Simulation summary

Q: What does PET-OMAD-S (machine-learned potential) give for a neutral vacant zinc site in rhombohedral Sc4Ir2PdZn in R-3m (32-atom supercell, referenced to the pure elements)?
A: The defect formation energy is 0.69 eV.

Task: estimate the DFT-PBEsol result for an orthorhombic Pd2Ge3(001) slab in Pnma (12.6 Å thick film).
Answer: surface energy 1.26 J/m2